DFT results

InNb₃ (Pm3̄n), Sn_In defect, substituted fraction x = 1/8 by PBEsol => density of states within about 0.4 eV of the Fermi energy 1.277 states/eV per atom
W3MoSi8 (Cmmm), Fe substituting for W (site 1 of 2), 1 in 9 by LDA => density of states within about 0.4 eV of the Fermi energy 0.156 states/eV per atom, degree of spin polarisation around E_F 1.30 %, total magnetization of the cell 1.722 μ_B, max. atomic spin moment m_s 1.363 μ_B